formula & space group & experimental value & theory & result \\
\hline
lithia & Fm$\bar{3}$m, no. 225 & a = 4.62 Å (fluorite, X-ray diffraction), density 2.01 g/cm³ (fluorite, X-ray) & GGA-PBEsol & lattice constant a 4.575 Å; density 2.072 g/cm³; mean distance to the nearest neighbour 1.981 Å \\
In2AlN3 & I-4m2 & - & GGA-PBEsol & lattice constant a 3.366 Å; lattice constant c 14.38 Å; density 6.087 g/cm³; mean distance to the nearest neighbour 2.035 Å \\